- molybdenum dioxide (space group R3m): r²SCAN+rVV10 heat of formation -2.10 eV atom⁻¹ [lab value: MoO2 (P21/c): formation enthalpy -588.9 kJ/mol (298 K)]
- AgAu₂InBi₂ (space group P4̄m2): SCAN mean density of states in a window of roughly ±0.4 eV centred on EF 0.363 states/eV per atom
- Ag₂CuNi (space group Cmmm), SL with (m, n) = (1, 1): HSE (remark: doubtful: it includes the strain energy of another functional's geometry) heat of formation 0.19 eV atom⁻¹
- ordered Ag₂Si₀.₅Ge₀.₅STe₂ (space group Cm), SL with (m, n) = (1, 1): GGA-PBEsol heat of formation -0.09 eV atom⁻¹
- ZrWSe₄ (space group R3m), SL with (m, n) = (1, 1): r²SCAN+rVV10 V/N 22.8 Å^3/atom
- AgCuAuInBi₂ (space group Pm), SL with (m, n) = (2, 2): r²SCAN density 10.48 g cm⁻³, mean NN distance 2.794 Å, lattice parameter a 6.588 Å, length of lattice vector b 4.633 Å, unit-cell parameter c 9.358 Å, interaxial angle β in the conventional cell 90.37 degrees
- Cd₂HgSe₂Te (space group Imm2): HSE hole effective mass mh* harmonically averaged over directions 0.163 m0
- ordered RuCoCuAl₀.₅Ga₀.₅ (space group P4mm), SL with (m, n) = (2, 2): r²SCAN (remark: doubtful) V/N 12.3 Å^3/atom